{"formula": "Rb₂Cd(CO₃)₂", "sg": "#166", "xc": "DFT (r2SCAN)", "number of electrons in occupied 2p states per O atom": 4.9, "occupied O 2p band centre relative to the VBM [eV]": -3.13}
{"formula": "Ag3FePd3O8", "sg": "C2/m", "xc": "r²SCAN+U", "number of electrons in occupied 2p states per O atom": 4.9, "centre of gravity of the occupied O 2p states with respect to the Fermi energy [eV]": -4.94}
{"formula": "BaPt₃AuGa", "sg": "#187", "xc": "DFT (r2SCAN)", "number of electrons in occupied 4s states per Ga atom": 1.4, "centre of gravity of the occupied Ga 4s states with respect to the Fermi energy [eV]": -6.84, "number of electrons in occupied 4p states per Ga atom": 2.3, "centre of gravity of the occupied Ga 4p states with respect to the Fermi energy [eV]": -3.90}
{"formula": "Ga₂SnI₈", "sg": "#12", "xc": "r²SCAN+rVV10", "number of electrons in occupied 4s states per Ga atom": 1.1, "occupied Ga 4s band centre relative to the VBM [eV]": -7.27, "number of electrons in occupied 4p states per Ga atom": 1.8, "number of electrons in occupied 5s states per Sn atom": 2.0, "occupied Sn 5s band centre relative to the VBM [eV]": -5.27, "number of electrons in occupied 5p states per Sn atom": 1.7}
{"formula": "Rb₂PbTh₂Te₆", "sg": "#12", "xc": "r²SCAN+rVV10", "number of electrons in occupied 4p states per Rb atom": 6.0, "occupied Rb 4p band centre relative to the VBM [eV]": -10.81, "number of electrons in occupied 6s states per Pb atom": 2.0, "occupied Pb 6s band centre relative to the VBM [eV]": -6.86, "number of electrons in occupied 6p states per Pb atom": 1.7, "number of electrons in occupied 6d states per Th atom": 2.4}
{"formula": "Pd₂Cu₂Sb", "sg": "#166", "xc": "DFT (r2SCAN)", "number of electrons in occupied 4d states per Pd atom": 9.4, "centre of gravity of the occupied Pd 4d states with respect to the Fermi energy [eV]": -3.35, "number of electrons in occupied 3d states per Cu atom": 9.8, "centre of gravity of the occupied Cu 3d states with respect to the Fermi energy [eV]": -2.80, "number of electrons in occupied 5s states per Sb atom": 1.6, "centre of gravity of the occupied Sb 5s states with respect to the Fermi energy [eV]": -10.36}
{"formula": "PtAg₂Ga₈", "sg": "#12", "xc": "DFT (r2SCAN)", "number of electrons in occupied 5d states per Pt atom": 8.9, "centre of gravity of the occupied Pt 5d states with respect to the Fermi energy [eV]": -4.46, "number of electrons in occupied 4d states per Ag atom": 9.7, "centre of gravity of the occupied Ag 4d states with respect to the Fermi energy [eV]": -5.61, "number of electrons in occupied 4s states per Ga atom": 1.2, "centre of gravity of the occupied Ga 4s states with respect to the Fermi energy [eV]": -6.41}
{"formula": "VFe₂Pt", "sg": "#123", "xc": "DFT (r2SCAN)", "number of electrons in occupied 3d states per V atom": 3.9, "centre of gravity of the occupied V 3d states with respect to the Fermi energy [eV]": -2.27, "number of electrons in occupied 3d states per Fe atom": 6.7, "centre of gravity of the occupied Fe 3d states with respect to the Fermi energy [eV]": -2.83, "number of electrons in occupied 5d states per Pt atom": 9.0, "centre of gravity of the occupied Pt 5d states with respect to the Fermi energy [eV]": -4.34}
{"formula": "2H Cu₃Al martensite", "xc": "DFT (r2SCAN)", "number of electrons in occupied 3d states per Cu atom": 9.7, "centre of gravity of the occupied Cu 3d states with respect to the Fermi energy [eV]": -3.52, "number of electrons in occupied 3p states per Al atom": 2.8, "centre of gravity of the occupied Al 3p states with respect to the Fermi energy [eV]": -4.01}
{"formula": "Cu₄AgSb", "sg": "#216", "xc": "DFT (r2SCAN)", "number of electrons in occupied 5p states per Sb atom": 3.8, "centre of gravity of the occupied Sb 5p states with respect to the Fermi energy [eV]": -4.13}
{"formula": "La₂ScIr₄Ge₃", "sg": "#115", "xc": "DFT (r2SCAN)", "number of electrons in occupied 5d states per Ir atom": 8.1, "centre of gravity of the occupied Ir 5d states with respect to the Fermi energy [eV]": -2.88, "number of electrons in occupied 4s states per Ge atom": 1.4, "centre of gravity of the occupied Ge 4s states with respect to the Fermi energy [eV]": -9.46, "number of electrons in occupied 4p states per Ge atom": 2.9, "centre of gravity of the occupied Ge 4p states with respect to the Fermi energy [eV]": -3.84}
{"formula": "IrAuSn₄", "sg": "#123", "xc": "DFT (r2SCAN)", "number of electrons in occupied 5p states per Sn atom": 2.5, "centre of gravity of the occupied Sn 5p states with respect to the Fermi energy [eV]": -4.01}
{"formula": "CsZnCmS3", "sg": "Cmcm", "xc": "r²SCAN+rVV10", "number of electrons in occupied 5p states per Cs atom": 6.0, "occupied Cs 5p band centre relative to the VBM [eV]": -7.58, "number of electrons in occupied 3d states per Zn atom": 10, "occupied Zn 3d band centre relative to the VBM [eV]": -6.17, "Cm 6d electron count per atom (filled states)": 2.0, "Cm 5f electron count per atom (filled states)": 7.2}
{"formula": "ZnInF₃", "sg": "#221", "xc": "DFT (r2SCAN)", "number of electrons in occupied 3d states per Zn atom": 10, "occupied Zn 3d band centre relative to the VBM [eV]": -5.29, "number of electrons in occupied 5s states per In atom": 1.9, "occupied In 5s band centre relative to the VBM [eV]": -1.40, "number of electrons in occupied 5p states per In atom": 0.5, "occupied In 5p band centre relative to the VBM [eV]": -4.65}
{"formula": "Cr₂Mn₄Ga₃N₃", "sg": "#15", "xc": "DFT (r2SCAN)", "number of electrons in occupied 4p states per Ga atom": 2.3, "centre of gravity of the occupied Ga 4p states with respect to the Fermi energy [eV]": -3.82, "number of electrons in occupied 2p states per N atom": 4.3, "centre of gravity of the occupied N 2p states with respect to the Fermi energy [eV]": -5.33}
{"formula": "Nb12Sn3Bi", "sg": "Pmmm", "xc": "DFT (r2SCAN)", "number of electrons in occupied 6s states per Bi atom": 1.4, "centre of gravity of the occupied Bi 6s states with respect to the Fermi energy [eV]": -12.07, "number of electrons in occupied 6p states per Bi atom": 3.3, "centre of gravity of the occupied Bi 6p states with respect to the Fermi energy [eV]": -4.02}
{"formula": "MgCoF₆", "sg": "#148", "xc": "r²SCAN+U", "number of electrons in occupied 3d states per Co atom": 6.6, "occupied Co 3d band centre relative to the VBM [eV]": -3.52, "number of electrons in occupied 2p states per F atom": 5.6, "occupied F 2p band centre relative to the VBM [eV]": -2.09}
{"formula": "Cu₃InS₄", "sg": "#31", "xc": "DFT (r2SCAN)", "number of electrons in occupied 3d states per Cu atom": 9.6, "centre of gravity of the occupied Cu 3d states with respect to the Fermi energy [eV]": -2.33, "number of electrons in occupied 5s states per In atom": 1.0, "centre of gravity of the occupied In 5s states with respect to the Fermi energy [eV]": -6.68, "number of electrons in occupied 5p states per In atom": 1.5, "number of electrons in occupied 3p states per S atom": 4.8}
{"formula": "YGaSi", "sg": "#74", "xc": "DFT (r2SCAN)", "number of electrons in occupied 4d states per Y atom": 2.2, "centre of gravity of the occupied Y 4d states with respect to the Fermi energy [eV]": -2.60, "number of electrons in occupied 4s states per Ga atom": 0.9, "centre of gravity of the occupied Ga 4s states with respect to the Fermi energy [eV]": -8.09, "number of electrons in occupied 4p states per Ga atom": 2.4, "centre of gravity of the occupied Ga 4p states with respect to the Fermi energy [eV]": -3.64}
{"formula": "Sc₂Cr₄In₃C₃", "sg": "#15", "xc": "DFT (r2SCAN)", "number of electrons in occupied 3d states per Sc atom": 1.8, "centre of gravity of the occupied Sc 3d states with respect to the Fermi energy [eV]": -2.57, "number of electrons in occupied 3d states per Cr atom": 5.0, "centre of gravity of the occupied Cr 3d states with respect to the Fermi energy [eV]": -2.31, "number of electrons in occupied 5s states per In atom": 1.1, "centre of gravity of the occupied In 5s states with respect to the Fermi energy [eV]": -5.91}
{"formula": "Fr2KV3F12", "sg": "R-3", "xc": "r²SCAN+U", "number of electrons in occupied 3p states per K atom": 6.0, "occupied K 3p band centre relative to the VBM [eV]": -12.16, "number of electrons in occupied 3d states per V atom": 2.9, "occupied V 3d band centre relative to the VBM [eV]": -2.41, "number of electrons in occupied 2p states per F atom": 5.6, "occupied F 2p band centre relative to the VBM [eV]": -4.73}
{"formula": "Sr₆SbAs₂P", "sg": "#14", "xc": "r²SCAN+rVV10", "number of electrons in occupied 5s states per Sb atom": 1.8, "occupied Sb 5s band centre relative to the VBM [eV]": -7.66, "number of electrons in occupied 5p states per Sb atom": 5.0, "occupied Sb 5p band centre relative to the VBM [eV]": -0.70, "number of electrons in occupied 4s states per As atom": 1.8, "occupied As 4s band centre relative to the VBM [eV]": -8.85}
{"formula": "CdGeN2", "sg": "Pna21", "xc": "DFT (r2SCAN)", "number of electrons in occupied 2p states per N atom": 4.5, "occupied N 2p band centre relative to the VBM [eV]": -2.58}
{"formula": "C₃H₃N₃S₃", "sg": "#2", "xc": "r²SCAN+rVV10", "number of electrons in occupied 2p states per C atom": 2.1, "occupied C 2p band centre relative to the VBM [eV]": -7.21, "number of electrons in occupied 1s states per H atom": 0.5, "occupied H 1s band centre relative to the VBM [eV]": -8.90, "number of electrons in occupied 2p states per N atom": 3.6, "occupied N 2p band centre relative to the VBM [eV]": -7.35}
{"formula": "Fe₁₂CoGe₃", "sg": "#221", "xc": "DFT (r2SCAN)", "number of electrons in occupied 3d states per Fe atom": 6.8, "centre of gravity of the occupied Fe 3d states with respect to the Fermi energy [eV]": -2.73, "number of electrons in occupied 3d states per Co atom": 7.7, "centre of gravity of the occupied Co 3d states with respect to the Fermi energy [eV]": -3.32, "number of electrons in occupied 4s states per Ge atom": 1.5, "centre of gravity of the occupied Ge 4s states with respect to the Fermi energy [eV]": -10.16}
{"formula": "Hf₃Po₂", "sg": "#139", "xc": "r²SCAN+rVV10", "number of electrons in occupied 5d states per Hf atom": 3.1, "centre of gravity of the occupied Hf 5d states with respect to the Fermi energy [eV]": -1.72, "number of electrons in occupied 6p states per Po atom": 4.3, "centre of gravity of the occupied Po 6p states with respect to the Fermi energy [eV]": -3.48}
{"formula": "Sc5TiAg4", "sg": "P4/mmm", "xc": "DFT (r2SCAN)", "number of electrons in occupied 3d states per Sc atom": 1.9, "centre of gravity of the occupied Sc 3d states with respect to the Fermi energy [eV]": -1.49, "number of electrons in occupied 3d states per Ti atom": 2.9, "centre of gravity of the occupied Ti 3d states with respect to the Fermi energy [eV]": -0.81, "number of electrons in occupied 4d states per Ag atom": 9.7, "centre of gravity of the occupied Ag 4d states with respect to the Fermi energy [eV]": -5.35}
{"formula": "RbKHgBr₄", "sg": "#11", "xc": "r²SCAN+rVV10", "number of electrons in occupied 4p states per Rb atom": 6.0, "occupied Rb 4p band centre relative to the VBM [eV]": -9.45, "number of electrons in occupied 3p states per K atom": 6.0, "occupied K 3p band centre relative to the VBM [eV]": -12.16, "number of electrons in occupied 5d states per Hg atom": 10, "occupied Hg 5d band centre relative to the VBM [eV]": -5.64}
{"formula": "BaMo₆Te₆", "sg": "#174", "xc": "r²SCAN+rVV10", "number of electrons in occupied 5p states per Te atom": 4.5, "centre of gravity of the occupied Te 5p states with respect to the Fermi energy [eV]": -3.47}
{"formula": "Sc2FePtC", "sg": "P4/mmm", "xc": "DFT (r2SCAN)", "number of electrons in occupied 3d states per Sc atom": 1.8, "centre of gravity of the occupied Sc 3d states with respect to the Fermi energy [eV]": -2.48, "number of electrons in occupied 3d states per Fe atom": 6.7, "centre of gravity of the occupied Fe 3d states with respect to the Fermi energy [eV]": -2.31, "number of electrons in occupied 5d states per Pt atom": 9.1, "centre of gravity of the occupied Pt 5d states with respect to the Fermi energy [eV]": -3.19}
{"formula": "Y2Ni3Zn", "sg": "P63/mmc", "xc": "DFT (r2SCAN)", "number of electrons in occupied 4d states per Y atom": 2.4, "centre of gravity of the occupied Y 4d states with respect to the Fermi energy [eV]": -2.37, "number of electrons in occupied 3d states per Ni atom": 8.9, "centre of gravity of the occupied Ni 3d states with respect to the Fermi energy [eV]": -1.91, "number of electrons in occupied 3d states per Zn atom": 9.9, "centre of gravity of the occupied Zn 3d states with respect to the Fermi energy [eV]": -7.39}
{"formula": "MgTa3Fe8", "sg": "P3m1", "xc": "DFT (r2SCAN)", "number of electrons in occupied 5d states per Ta atom": 4.1, "centre of gravity of the occupied Ta 5d states with respect to the Fermi energy [eV]": -2.62, "number of electrons in occupied 3d states per Fe atom": 6.8, "centre of gravity of the occupied Fe 3d states with respect to the Fermi energy [eV]": -2.57}